Simulation summary

At the phonons alone in r2SCAN, at 300 K level, tetragonal CsZn₂P₂ (I4/mmm, no. 139) (spin-orbit: if heavy) shows a phonon-limited electrical resistivity at 300 K (r2SCAN, including any spin-orbit correction) of 33.21 μΩ cm and an electron MFP at 300 K (r²SCAN, incl. SOC correction if any) of 8.1 nm. According to the Boltzmann equation for a metal (on r2SCAN's electron-phonon coupling, with PBEsol's spin-orbit correction), PtTe (No. 166) (spin-orbit: if heavy) has a phonon-limited electrical resistivity at 300 K (r2SCAN, including any spin-orbit correction) of 15.64 μΩ cm, a ρ$_{ph}$(300 K) along the most conductive axis of 12.58 μΩ cm, a maximum-to-minimum directional resistivity ratio of 2.42, an electron MFP at 300 K (r²SCAN, incl. SOC correction if any) of 8.7 nm, a Drude momentum relaxation time of electrons at 300 K in r2SCAN, with any spin-orbit coupling correction included of 10.6 fs and a r2SCAN square-wire resistivity ρ (w = 8 nm, T = 300 K, any SOC correction included) of 25.0 μΩ cm. At the the Boltzmann equation for a metal (on r2SCAN's electron-phonon coupling, with PBEsol's spin-orbit correction) level, Hf$_2$PbB (No. 194) (spin-orbit: if heavy) shows a phonon-limited electrical resistivity at 300 K (r2SCAN, including any spin-orbit correction) of 16.03 μΩ cm, a r2SCAN electron-phonon resistivity at 300 K in the lowest-resistivity direction, including any SOC correction of 11.67 μΩ cm, a ρ$_{max}$/ρ$_{min}$ over directions (r2SCAN, SOC-corrected where applicable) of 5.41, an electron MFP at 300 K (r²SCAN, incl. SOC correction if any) of 13.6 nm, a τ$_{Drude}$(300 K) of 18.8 fs and a r2SCAN square-wire resistivity ρ (w = 8 nm, T = 300 K, any SOC correction included) of 25.0 μΩ cm. According to the Boltzmann equation for a metal (on r2SCAN's electron-phonon coupling, with PBEsol's spin-orbit correction), Sc$_2$SnTe (No. 166) (spin-orbit: if heavy) has a phonon-limited electrical resistivity at 300 K (r2SCAN, including any spin-orbit correction) of 25.45 μΩ cm, a r2SCAN electron-phonon resistivity at 300 K in the lowest-resistivity direction, including any SOC correction of 25.04 μΩ cm, a ρ$_{max}$/ρ$_{min}$ over directions (r2SCAN, SOC-corrected where applicable) of 1.05, an electron MFP at 300 K (r²SCAN, incl. SOC correction if any) of 18.8 nm, a τ$_{Drude}$(300 K) of 33.2 fs and a r2SCAN square-wire resistivity ρ (w = 8 nm, T = 300 K, any SOC correction included) of 81.5 μΩ cm. At the the Boltzmann equation for a metal (on r2SCAN's electron-phonon coupling, with PBEsol's spin-orbit correction) level, CsCl-type IrAl (spin-orbit: if heavy) shows a phonon-limited electrical resistivity at 300 K (r2SCAN, including any spin-orbit correction) of 4.50 μΩ cm, a r2SCAN electron-phonon resistivity at 300 K in the lowest-resistivity direction, including any SOC correction of 4.50 μΩ cm, a ρ$_{max}$/ρ$_{min}$ over directions (r2SCAN, SOC-corrected where applicable) of 1.00, an electron MFP at 300 K (r²SCAN, incl. SOC correction if any) of 95.0 nm, a τ$_{Drude}$(300 K) of 68.9 fs and a r2SCAN square-wire resistivity ρ (w = 8 nm, T = 300 K, any SOC correction included) of 42.1 μΩ cm. According to the Boltzmann equation for a metal (on r2SCAN's electron-phonon coupling, with PBEsol's spin-orbit correction), Ca$_2$Lu$_3$N$_4$ (No. 166) (spin-orbit: if heavy) has a phonon-limited electrical resistivity at 300 K (r2SCAN, including any spin-orbit correction) of 9.76 μΩ cm, a r2SCAN electron-phonon resistivity at 300 K in the lowest-resistivity direction, including any SOC correction of 6.52 μΩ cm, a ρ$_{max}$/ρ$_{min}$ over directions (r2SCAN, SOC-corrected where applicable) of 193.83, an electron MFP at 300 K (r²SCAN, incl. SOC correction if any) of 73.5 nm, a Drude momentum relaxation time of electrons at 300 K in r2SCAN, with any spin-orbit coupling correction included of 130.6 fs and a r2SCAN square-wire resistivity ρ (w = 8 nm, T = 300 K, any SOC correction included) of 36.4 μΩ cm. According to phonons alone in r2SCAN, at 300 K, Sc2GaGeO2 (P-4m2) (spin-orbit: if heavy) has a phonon-limited electrical resistivity at 300 K (r2SCAN, including any spin-orbit correction) of 24.43 μΩ cm and an electron MFP at 300 K (r²SCAN, incl. SOC correction if any) of 5.3 nm. At the the Boltzmann equation for a metal (on r2SCAN's electron-phonon coupling, with PBEsol's spin-orbit correction) level, Mg$_8$GeSb (No. 47) (spin-orbit: if heavy) shows a phonon-limited electrical resistivity at 300 K (r2SCAN, including any spin-orbit correction) of 11.82 μΩ cm, a ρ$_{ph}$(300 K) along the most conductive axis of 10.84 μΩ cm, a maximum-to-minimum directional resistivity ratio of 1.17, an electron MFP at 300 K (r²SCAN, incl. SOC correction if any) of 14.8 nm, a Drude momentum relaxation time of electrons at 300 K in r2SCAN, with any spin-orbit coupling correction included of 14.9 fs and a r2SCAN square-wire resistivity ρ (w = 8 nm, T = 300 K, any SOC correction included) of 22.6 μΩ cm. According to the Boltzmann equation for a metal (on r2SCAN's electron-phonon coupling, with PBEsol's spin-orbit correction), CsHf$_3$Bi$_4$As (No. 191) (spin-orbit: if heavy) has a phonon-limited electrical resistivity at 300 K (r2SCAN, including any spin-orbit correction) of 58.02 μΩ cm, a ρ$_{ph}$(300 K) along the most conductive axis of 38.90 μΩ cm, a maximum-to-minimum directional resistivity ratio of 87.33, an electron MFP at 300 K (r²SCAN, incl. SOC correction if any) of 4.5 nm, a Drude momentum relaxation time of electrons at 300 K in r2SCAN, with any spin-orbit coupling correction included of 7.5 fs and a r2SCAN square-wire resistivity ρ (w = 8 nm, T = 300 K, any SOC correction included) of 51.3 μΩ cm. At the phonons alone in r2SCAN, at 300 K level, Ni2Ge (Pnma) (spin-orbit: if heavy) shows a phonon-limited electrical resistivity at 300 K (r2SCAN, including any spin-orbit correction) of 22.05 μΩ cm and an electron MFP at 300 K (r²SCAN, incl. SOC correction if any) of 6.4 nm. According to the Boltzmann equation for a metal (on r2SCAN's electron-phonon coupling, with PBEsol's spin-orbit correction), In$_2$SbTe (No. 166) (spin-orbit: if heavy) has a phonon-limited electrical resistivity at 300 K (r2SCAN, including any spin-orbit correction) of 14.10 μΩ cm, a r2SCAN electron-phonon resistivity at 300 K in the lowest-resistivity direction, including any SOC correction of 13.61 μΩ cm, a ρ$_{max}$/ρ$_{min}$ over directions (r2SCAN, SOC-corrected where applicable) of 1.12, an electron MFP at 300 K (r²SCAN, incl. SOC correction if any) of 15.2 nm, a Drude momentum relaxation time of electrons at 300 K in r2SCAN, with any spin-orbit coupling correction included of 11.6 fs and a r2SCAN square-wire resistivity ρ (w = 8 nm, T = 300 K, any SOC correction included) of 40.5 μΩ cm. At the phonons alone in r2SCAN, at 300 K level, Sc$_4$AlN$_4$ (No. 139) (spin-orbit: if heavy) shows a phonon-limited electrical resistivity at 300 K (r2SCAN, including any spin-orbit correction) of 34.02 μΩ cm and an electron MFP at 300 K (r²SCAN, incl. SOC correction if any) of 10.7 nm. According to the Boltzmann equation for a metal (on r2SCAN's electron-phonon coupling, with PBEsol's spin-orbit correction), ScHfTiN$_3$ (No. 156) (spin-orbit: if heavy) has a phonon-limited electrical resistivity at 300 K (r2SCAN, including any spin-orbit correction) of 28.97 μΩ cm, a r2SCAN electron-phonon resistivity at 300 K in the lowest-resistivity direction, including any SOC correction of 26.20 μΩ cm, a ρ$_{max}$/ρ$_{min}$ over directions (r2SCAN, SOC-corrected where applicable) of 1.40, an electron MFP at 300 K (r²SCAN, incl. SOC correction if any) of 4.8 nm, a Drude momentum relaxation time of electrons at 300 K in r2SCAN, with any spin-orbit coupling correction included of 6.6 fs and a r2SCAN square-wire resistivity ρ (w = 8 nm, T = 300 K, any SOC correction included) of 38.2 μΩ cm. At the the Boltzmann equation for a metal (on r2SCAN's electron-phonon coupling, with PBEsol's spin-orbit correction) level, KIn2Sb2 (R-3m) (spin-orbit: if heavy) shows a phonon-limited electrical resistivity at 300 K (r2SCAN, including any spin-orbit correction) of 102.20 μΩ cm, a ρ$_{ph}$(300 K) along the most conductive axis of 74.91 μΩ cm, a maximum-to-minimum directional resistivity ratio of 5.03, an electron MFP at 300 K (r²SCAN, incl. SOC correction if any) of 5.7 nm, a Drude momentum relaxation time of electrons at 300 K in r2SCAN, with any spin-orbit coupling correction included of 12.5 fs and a r2SCAN square-wire resistivity ρ (w = 8 nm, T = 300 K, any SOC correction included) of 114.7 μΩ cm. At the phonons alone in r2SCAN, at 300 K level, YNbB$_4$ (No. 191) (spin-orbit: if heavy) shows a phonon-limited electrical resistivity at 300 K (r2SCAN, including any spin-orbit correction) of 8.63 μΩ cm and an electron MFP at 300 K (r²SCAN, incl. SOC correction if any) of 22.9 nm. At the phonons alone in r2SCAN, at 300 K level, TiP (P63/mmc) (spin-orbit: if heavy) shows a phonon-limited electrical resistivity at 300 K (r2SCAN, including any spin-orbit correction) of 27.29 μΩ cm and an electron MFP at 300 K (r²SCAN, incl. SOC correction if any) of 8.5 nm. At the phonons alone in r2SCAN, at 300 K level, Ni2B (I4/mcm) (spin-orbit: if heavy) shows a phonon-limited electrical resistivity at 300 K (r2SCAN, including any spin-orbit correction) of 8.13 μΩ cm and an electron MFP at 300 K (r²SCAN, incl. SOC correction if any) of 10.8 nm. According to phonons alone in r2SCAN, at 300 K, LiCaZn$_3$Al$_4$ (No. 123) (spin-orbit: if heavy) has a phonon-limited electrical resistivity at 300 K (r2SCAN, including any spin-orbit correction) of 16.83 μΩ cm and an electron MFP at 300 K (r²SCAN, incl. SOC correction if any) of 10.9 nm. At the phonons alone in r2SCAN, at 300 K level, YCu$_4$Zn (No. 187) (spin-orbit: if heavy) shows a phonon-limited electrical resistivity at 300 K (r2SCAN, including any spin-orbit correction) of 16.64 μΩ cm and an electron MFP at 300 K (r²SCAN, incl. SOC correction if any) of 6.0 nm. At the the Boltzmann equation for a metal (on r2SCAN's electron-phonon coupling, with PBEsol's spin-orbit correction) level, Pt$_2$HfAl (No. 194) (spin-orbit: if heavy) shows a phonon-limited electrical resistivity at 300 K (r2SCAN, including any spin-orbit correction) of 23.48 μΩ cm, a r2SCAN electron-phonon resistivity at 300 K in the lowest-resistivity direction, including any SOC correction of 17.29 μΩ cm, a ρ$_{max}$/ρ$_{min}$ over directions (r2SCAN, SOC-corrected where applicable) of 4.79, an electron MFP at 300 K (r²SCAN, incl. SOC correction if any) of 9.4 nm, a τ$_{Drude}$(300 K) of 13.3 fs and a r2SCAN square-wire resistivity ρ (w = 8 nm, T = 300 K, any SOC correction included) of 30.8 μΩ cm. According to phonons alone in r2SCAN, at 300 K, ordered NbSe$_{0.2}$S$_{0.8}$ (No. 187) (spin-orbit: if heavy) has a phonon-limited electrical resistivity at 300 K (r2SCAN, including any spin-orbit correction) of 27.00 μΩ cm and an electron MFP at 300 K (r²SCAN, incl. SOC correction if any) of 3.6 nm. At the the Boltzmann equation for a metal (on r2SCAN's electron-phonon coupling, with PBEsol's spin-orbit correction) level, Pt4Zn3Ga (Pmmm) (spin-orbit: if heavy) shows a phonon-limited electrical resistivity at 300 K (r2SCAN, including any spin-orbit correction) of 5.82 μΩ cm, a ρ$_{ph}$(300 K) along the most conductive axis of 4.26 μΩ cm, a maximum-to-minimum directional resistivity ratio of 1.86, an electron MFP at 300 K (r²SCAN, incl. SOC correction if any) of 25.1 nm, a Drude momentum relaxation time of electrons at 300 K in r2SCAN, with any spin-orbit coupling correction included of 18.4 fs and a r2SCAN square-wire resistivity ρ (w = 8 nm, T = 300 K, any SOC correction included) of 13.8 μΩ cm. According to phonons alone in r2SCAN, at 300 K, ScMgNiGa$_2$Al$_{10}$ (No. 99) (spin-orbit: if heavy) has a phonon-limited electrical resistivity at 300 K (r2SCAN, including any spin-orbit correction) of 9.65 μΩ cm and an electron MFP at 300 K (r²SCAN, incl. SOC correction if any) of 14.9 nm. At the the Boltzmann equation for a metal (on r2SCAN's electron-phonon coupling, with PBEsol's spin-orbit correction) level, Sc2PbC (R-3m) (spin-orbit: if heavy) shows a phonon-limited electrical resistivity at 300 K (r2SCAN, including any spin-orbit correction) of 26.17 μΩ cm, a r2SCAN electron-phonon resistivity at 300 K in the lowest-resistivity direction, including any SOC correction of 18.79 μΩ cm, a ρ$_{max}$/ρ$_{min}$ over directions (r2SCAN, SOC-corrected where applicable) of 6.50, an electron MFP at 300 K (r²SCAN, incl. SOC correction if any) of 7.2 nm, a Drude momentum relaxation time of electrons at 300 K in r2SCAN, with any spin-orbit coupling correction included of 9.4 fs and a r2SCAN square-wire resistivity ρ (w = 8 nm, T = 300 K, any SOC correction included) of 29.5 μΩ cm.